First-principles data

| Compound | Space group | System | Functional | Result |
|---|---|---|---|---|
| MnFe6Pt | Pmm2 | - | r2SCAN | DOS within ~0.4 eV of E_F 0.659 states/eV per atom; electron spin polarization in an energy window around E_F -23.60 %; max. atomic spin moment m_s 3.004 Bohr magnetons |
| Nb4FeCu | P4/nbm | superlattice period 1 + 1 | PBEsol | DOS within ~0.4 eV of E_F 1.039 states/eV per atom |
| CaIrPtSiGe | P21/m | superlattice period 2 + 2 | HSE12s | DOS within ~0.4 eV of E_F 0.275 states/eV per atom |
| CaPtSi | P4/nmm | - | r2SCAN | DOS within ~0.4 eV of E_F 0.545 states/eV per atom |